DFT results

cubic BiLuSr2O6 (Fm-3m) by HSE06 (remark: doubtful) -> reciprocal of the direction-averaged inverse hole effective mass 0.712 mₑ
monoclinic MgCu2SiSeTe3 (Cm) by r²SCAN -> reciprocal of the direction-averaged inverse hole effective mass 0.329 mₑ